DFT results

BaPdCu5P2 in P4/mmm, neutral P-on-Pd antisite, 36-atom cell, from the pure elements
functional: TM
remark: doubtful: it includes the strain energy of another functional's geometry
formation energy: -0.40 eV